Computed values

At the r2SCAN+rVV10 on rescaled r2SCAN geometries level, Br trapped at a vacancy of Ti in TiSi (titanium monosilicide) [Pnma] (remark: not checked against measurements; the lowest interstitial has a host atom off its site, which may take a high barrier to reach; in the undisturbed crystal it would dissolve less, bind to vacancies more strongly and perhaps move faster; the small cell strains the interstitial, raising its energy) shows a log10 of the vacancy-to-host-atom ratio at which half of the bromine is trapped at 100 °C of -65.0, a log10 of the vacancy-to-host-atom ratio at which half of the bromine is trapped at 400 °C of -36.0 and a log10 of the vacancy-to-host-atom ratio at which half of the bromine is trapped at 800 °C of -22.6.

According to RPBE on rescaled r2SCAN geometries, Br trapped at a vacancy of Sc in Al3Sc (scandium trialuminide) [Pm-3m] (remark: not checked against measurements) has a log10 of the vacancy-to-host-atom ratio at which half of the bromine is trapped at 100 °C of -31.9, a log10 of the vacancy-to-host-atom ratio at which half of the bromine is trapped at 400 °C of -17.5 and a log10 of the vacancy-to-host-atom ratio at which half of the bromine is trapped at 800 °C of -10.9.

At the RPBE on rescaled r2SCAN geometries level, Br trapped at a vacancy of Ta in TaN (tantalum nitride) [P-62m] (the lowest of the inequivalent Ta sites) (remark: not checked against measurements; the small cell strains the interstitial, raising its energy; includes the vacancy's move to another kind of site) shows a log10 of the vacancy-to-host-atom ratio at which half of the bromine is trapped at 100 °C of -61.6, a log10 of the vacancy-to-host-atom ratio at which half of the bromine is trapped at 400 °C of -34.4 and a log10 of the vacancy-to-host-atom ratio at which half of the bromine is trapped at 800 °C of -21.8.